{"compound": "amorphous ternary oxide containing gallium and zinc in a mole ratio of 1 to 1", "system": "O atom (bonded to 2 Ga and 1 Zn at 1.80 to 1.94 Å), defect-free, quenched sample 8", "method": "r²SCAN", "remark": "such values missed their lab check; a learned potential made the glass", "quadrupole coupling C_Q of ¹⁷O [MHz]": 5.22, "field-gradient asymmetry η": 0.33}
{"compound": "amorphous ternary oxide containing indium and gallium in a mole ratio of 1 to 1", "system": "O atom (bonded to 1 In and 2 Ga; 3.45 Å from the defect) at an O vacancy holding two H (charge 0; as two H on metals; the missing O was bonded to 2 In and 2 Ga; nearest metals Ga at 2.2 Å, Ga at 2.2 Å, In at 2.3 Å, In at 2.8 Å and In at 3.4 Å)", "method": "LAK on r²SCAN geometries", "remark": "such values missed their lab check; a learned potential made the glass", "quadrupole coupling C_Q of ¹⁷O [MHz]": 5.09}
{"compound": "amorphous ternary oxide containing gallium and zinc in a mole ratio of 1 to 2", "system": "O atom (bonded to 4 Zn; 4.00 Å from the defect) at interstitial H (charge -1; as a hydroxyl; nearest metals Zn at 2.2 Å, Zn at 2.4 Å, Zn at 2.4 Å, Zn at 2.4 Å and Zn at 2.7 Å)", "method": "r²SCAN", "remark": "such values missed their lab check; a learned potential made the glass; metals trap two of the electrons, and in HSE06 such forms are almost never as stable as charge +1; includes a lasting rearrangement of the glass", "quadrupole coupling C_Q of ¹⁷O [MHz]": 3.66, "field-gradient asymmetry η": 0.27}
{"compound": "amorphous In-Ga-Zn oxide (In:Ga:Zn = 1:3:2)", "system": "O atom (bonded to 1 In, 1 Ga and 2 Zn; 2.85 Å from the defect) at an O vacancy holding two H (charge +2; as one H on metal and a hydroxyl; the missing O was bonded to 1 Ga and 3 Zn; nearest metals Zn at 1.8 Å, Zn at 1.9 Å, Ga at 2.2 Å, Zn at 2.9 Å and Ga at 3.3 Å)", "method": "LAK on r²SCAN geometries", "remark": "such values missed their lab check; a learned potential made the glass", "quadrupole coupling C_Q of ¹⁷O [MHz]": -1.38}
{"compound": "amorphous In-Ga-Zn oxide (In:Ga:Zn = 1:1:2)", "system": "O atom (bonded to 1 In, 1 Ga and 2 Zn at 1.87 to 2.31 Å), defect-free, quenched sample 8", "method": "HSE06 on r²SCAN geometries", "remark": "such values missed their lab check; a learned potential made the glass", "quadrupole coupling C_Q of ¹⁷O [MHz]": 3.75}
{"compound": "a-InGaZnO (In:Ga:Zn = 3:2:1)", "system": "O atom (bonded to 2 In and 1 Ga at 1.90 to 2.13 Å), defect-free, quenched sample 5", "method": "r²SCAN", "remark": "such values missed their lab check; a learned potential made the glass", "quadrupole coupling C_Q of ¹⁷O [MHz]": 5.11, "field-gradient asymmetry η": 0.36}
{"compound": "amorphous ternary oxide containing indium and gallium in a mole ratio of 1 to 5", "system": "O atom (bonded to 3 Ga; 3.31 Å from the defect) at an O vacancy with one H 3.0 Å away (charge -1; as H on metal; the missing O was bonded to 3 Ga; the metals nearest to the vacant site are Ga at 1.4 Å, Ga at 1.7 Å, Ga at 2.2 Å, Ga at 3.5 Å and Ga at 3.5 Å)", "method": "r²SCAN", "remark": "such values missed their lab check; a learned potential made the glass; metals trap two of the electrons, and in HSE06 such forms are almost never as stable as charge +1; includes a lasting rearrangement of the glass", "quadrupole coupling C_Q of ¹⁷O [MHz]": 6.10, "field-gradient asymmetry η": 0.32}
{"compound": "amorphous In-Ga oxide (In:Ga = 1:2)", "system": "O atom (bonded to 1 In and 2 Ga; 3.89 Å from the defect) at an O vacancy holding one H (charge -1; as H on metal; the missing O was bonded to 3 Ga; nearest metals Ga at 1.9 Å, Ga at 2.1 Å, Ga at 2.4 Å, Ga at 2.7 Å and Ga at 3.4 Å)", "method": "LAK on r²SCAN geometries", "remark": "such values missed their lab check; a learned potential made the glass; it may ionize in a larger cell; metals trap two of the electrons, and in HSE06 such forms are almost never as stable as charge +1", "quadrupole coupling C_Q of ¹⁷O [MHz]": 4.87}
{"compound": "amorphous ternary oxide containing gallium and zinc in a mole ratio of 2 to 1", "system": "O atom (bonded to 3 Ga; 2.67 Å from the defect) at interstitial H (charge -1; as a hydroxyl; nearest metals Ga at 2.2 Å, Ga at 2.2 Å, Zn at 2.4 Å, Ga at 2.9 Å and Ga at 3.1 Å)", "method": "HSE06 on r²SCAN geometries", "remark": "such values missed their lab check; a learned potential made the glass; metals trap two of the electrons", "quadrupole coupling C_Q of ¹⁷O [MHz]": 5.90}
{"compound": "amorphous In-Ga-Zn oxide (In:Ga:Zn = 1:2:1)", "system": "O atom (bonded to 2 In, 1 Ga and 1 Zn; 2.89 Å from the defect) at an O vacancy (charge +2; the missing O was bonded to 1 In, 2 Ga and 1 Zn; nearest metals In at 2.2 Å, Ga at 2.3 Å, Ga at 2.3 Å, Zn at 2.4 Å and Ga at 3.2 Å)", "method": "r²SCAN", "remark": "such values missed their lab check; a learned potential made the glass; includes a lasting rearrangement of the glass", "quadrupole coupling C_Q of ¹⁷O [MHz]": 3.45, "field-gradient asymmetry η": 0.60}
{"compound": "amorphous ternary oxide containing indium and zinc in a mole ratio of 2 to 1", "system": "O atom (bonded to 3 In and 1 Zn; 1.71 Å from the defect) at an O vacancy holding two H (charge +2; as one H on metal and a hydroxyl; the missing O was bonded to 4 In; nearest metals In at 1.9 Å, In at 2.4 Å, In at 2.5 Å, In at 2.9 Å and Zn at 3.5 Å)", "method": "r²SCAN", "remark": "such values missed their lab check; a learned potential made the glass; the sign means little, as η is near 1", "quadrupole coupling C_Q of ¹⁷O [MHz]": -1.48, "field-gradient asymmetry η": 0.92}
{"compound": "amorphous ternary oxide containing indium and gallium in a mole ratio of 2 to 1", "system": "O atom (bonded to 1 In and 2 Ga; 3.44 Å from the defect) at an O vacancy holding one H (charge -1; as H on metal; the missing O was bonded to 2 In and 1 Ga; nearest metals Ga at 1.6 Å, In at 1.9 Å, In at 2.4 Å, In at 3.1 Å and Ga at 3.1 Å)", "method": "r²SCAN", "remark": "such values missed their lab check; a learned potential made the glass; metals trap two of the electrons, and in HSE06 such forms are almost never as stable as charge +1", "quadrupole coupling C_Q of ¹⁷O [MHz]": 4.64, "field-gradient asymmetry η": 0.46}
{"compound": "amorphous In-Ga-Zn oxide (In:Ga:Zn = 2:3:1)", "system": "O atom (bonded to 1 In and 2 Ga; 2.73 Å from the defect) (the lower in coupling of 2 such) at an O vacancy holding two H (charge +2; as one H on metal and a hydroxyl; the missing O was bonded to 1 In, 2 Ga and 1 Zn; nearest metals Ga at 1.8 Å, Ga at 2.3 Å, In at 2.4 Å, Zn at 2.8 Å and Ga at 3.4 Å)", "method": "LAK on r²SCAN geometries", "remark": "such values missed their lab check; a learned potential made the glass", "quadrupole coupling C_Q of ¹⁷O [MHz]": 3.37}
{"compound": "a-InGaZnO (In:Ga:Zn = 1:4:1)", "system": "O atom (bonded to 3 Ga and 1 Zn; to 2 Ga and 1 Zn without the defect; 3.26 Å from the defect) at an O vacancy holding two H (charge +2; as one H on metal and a hydroxyl; the missing O was bonded to 2 Ga and 1 Zn; nearest metals Ga at 1.8 Å, Ga at 1.9 Å, Zn at 2.6 Å, Ga at 2.9 Å and Ga at 3.7 Å)", "method": "HSE06 on r²SCAN geometries", "remark": "such values missed their lab check; a learned potential made the glass", "quadrupole coupling C_Q of ¹⁷O [MHz]": 2.45}
{"compound": "amorphous ternary oxide containing indium and zinc in a mole ratio of 1 to 3", "system": "O atom (bonded to 1 In and 3 Zn; 2.02 Å from the defect) at an O vacancy (charge +2; the missing O was bonded to 2 In and 2 Zn; nearest metals Zn at 2.3 Å, Zn at 2.4 Å, In at 2.5 Å, In at 2.6 Å and Zn at 2.9 Å)", "method": "HSE06 on r²SCAN geometries", "remark": "such values missed their lab check; a learned potential made the glass", "quadrupole coupling C_Q of ¹⁷O [MHz]": 1.96}
{"compound": "a-InGaZnO (In:Ga:Zn = 3:1:1)", "system": "O atom (bonded to 1 In, 1 Ga and 2 Zn; 2.93 Å from the defect) at an O vacancy with one H 4.0 Å away (charge -1; as H on metal; the missing O was bonded to 2 In and 2 Zn; the metals nearest to the vacant site are Ga at 1.6 Å, In at 1.6 Å, Zn at 2.1 Å, Ga at 3.2 Å and Zn at 3.4 Å)", "method": "HSE06 on r²SCAN geometries", "remark": "such values missed their lab check; a learned potential made the glass; it may ionize in a larger cell; metals trap two of the electrons, and in HSE06 such forms are almost never as stable as charge +1; the sign means little, as η is near 1", "quadrupole coupling C_Q of ¹⁷O [MHz]": 2.68}
{"compound": "amorphous ternary oxide containing gallium and zinc in a mole ratio of 1 to 5", "system": "O atom (bonded to 2 Ga and 2 Zn; to 2 Ga and 1 Zn without the defect; 3.54 Å from the defect) at interstitial H (charge -1; as a hydroxyl; nearest metals Zn at 2.4 Å, Zn at 2.6 Å, Zn at 2.7 Å, Zn at 2.7 Å and Zn at 2.7 Å)", "method": "LAK on r²SCAN geometries", "remark": "such values missed their lab check; a learned potential made the glass; metals trap two of the electrons, and in HSE06 such forms are almost never as stable as charge +1; includes a lasting rearrangement of the glass", "quadrupole coupling C_Q of ¹⁷O [MHz]": 3.23}
{"compound": "amorphous ternary oxide containing indium and zinc in a mole ratio of 5 to 1", "system": "O atom (bonded to 4 In; 3.29 Å from the defect) at interstitial H (charge -1; as H on metal; nearest metals In at 1.9 Å, In at 2.0 Å, In at 2.9 Å, Zn at 3.1 Å and Zn at 3.4 Å)", "method": "LAK on r²SCAN geometries", "remark": "such values missed their lab check; a learned potential made the glass; usually not the lowest form at this charge", "quadrupole coupling C_Q of ¹⁷O [MHz]": 2.50}
{"compound": "a-InGaZnO (In:Ga:Zn = 4:1:1)", "system": "O atom (bonded to 3 In; 2.85 Å from the defect) at an O vacancy holding two H (charge +2; as one H on metal and a hydroxyl; the missing O was bonded to 3 In; nearest metals In at 2.1 Å, In at 2.1 Å, In at 2.2 Å, In at 3.0 Å and In at 3.5 Å)", "method": "LAK on r²SCAN geometries", "remark": "such values missed their lab check; a learned potential made the glass; the structure isn't a minimum in HSE06; the sign means little, as η is near 1", "quadrupole coupling C_Q of ¹⁷O [MHz]": 3.26}
{"compound": "amorphous InGaZnO4 of low density (4.75 g/cm³)", "system": "O atom (bonded to 1 In and 2 Ga; 3.84 Å from the defect) at two interstitial H from a split H2 (charge 0; as one H on metal and a hydroxyl; the metals nearest to either H are Zn at 1.9 Å, In at 1.9 Å, Ga at 2.4 Å, In at 2.5 Å and Zn at 3.2 Å)", "method": "HSE06 on r²SCAN geometries", "remark": "such values missed their lab check; a learned potential made the glass", "quadrupole coupling C_Q of ¹⁷O [MHz]": 4.27}
{"compound": "a-InGaZnO (In:Ga:Zn = 2:1:2)", "system": "O atom (bonded to 1 In, 1 Ga and 2 Zn; 3.73 Å from the defect) at an O vacancy with one H 3.5 Å away (charge -1; as H on metal; the missing O was bonded to 1 In, 1 Ga and 1 Zn; the metals nearest to the vacant site are Zn at 1.7 Å, In at 1.9 Å, In at 2.4 Å, Zn at 3.3 Å and In at 3.4 Å)", "method": "LAK on r²SCAN geometries", "remark": "such values missed their lab check; a learned potential made the glass; it may ionize in a larger cell; metals trap two of the electrons, and in HSE06 such forms are almost never as stable as charge +1", "quadrupole coupling C_Q of ¹⁷O [MHz]": 0.83}
{"compound": "a-InGaZnO (In:Ga:Zn = 2:1:3)", "system": "O atom (bonded to 1 Ga and 3 Zn; 3.08 Å from the defect) at interstitial H (charge +1; as a hydroxyl; nearest metals Zn at 2.3 Å, Zn at 2.5 Å, Zn at 2.5 Å, Zn at 2.6 Å and Ga at 2.8 Å)", "method": "HSE06 on r²SCAN geometries", "remark": "such values missed their lab check; a learned potential made the glass", "quadrupole coupling C_Q of ¹⁷O [MHz]": 2.74}
{"compound": "amorphous In-Ga-Zn oxide (In:Ga:Zn = 10:1:1)", "system": "O atom (bonded to 4 In; 2.82 Å from the defect) at an O vacancy holding one H (charge -1; as H on metal; the missing O was bonded to 4 In; nearest metals In at 2.0 Å, In at 2.5 Å, In at 2.5 Å, Ga at 2.7 Å and In at 3.2 Å)", "method": "r²SCAN", "remark": "such values missed their lab check; a learned potential made the glass; it may ionize in a larger cell; metals trap two of the electrons, and in HSE06 such forms are almost never as stable as charge +1; includes a lasting rearrangement of the glass; the sign means little, as η is near 1", "quadrupole coupling C_Q of ¹⁷O [MHz]": 2.79, "field-gradient asymmetry η": 0.95}
{"compound": "amorphous In-Zn oxide (In:Zn = 1:5)", "system": "O atom (bonded to 4 Zn; 2.78 Å from the defect) at an O vacancy (charge 0; the missing O was bonded to 1 In and 3 Zn; nearest metals Zn at 1.6 Å, Zn at 2.1 Å, Zn at 2.3 Å, In at 2.6 Å and Zn at 3.3 Å)", "method": "LAK on r²SCAN geometries", "remark": "such values missed their lab check; a learned potential made the glass", "quadrupole coupling C_Q of ¹⁷O [MHz]": 2.02}